First-principles data

* MnCo2Ga4 (space group R-3m): r²SCAN energy of formation -0.2 eV/atom